{"compound": "vacant O site near the boundary between non-crystalline ZrO2 and non-crystalline Al2O3", "system": "0.9 Å into the amorphous Al2O3 from interface 1, at a site bonded to 2 Al + 1 Zr", "method": "HISS", "remark": "one site in one model; includes a wider rearrangement of the stack; not converged with the cell's size; a lower structure may be missing; the same calculation in HSE06 missed its lab check", "thermodynamic charge-state transition energy (+2/0) measured from the valence band top of amorphous ZrO2 [eV]": 4.79}